Computed values

Calculations on the reaction Al* + F* + Zn(C2H5)2(g) → Al(C2H5)* + ZnF(C2H5)(g) at a top Al atom (originally bonded to 5 F) on α-AlF3(11-20) (1.39 nm² cell) with r2SCAN+rVV10 (remark: not checked against measurements) yield a reaction energy of the ligand's uptake of 0.57 eV.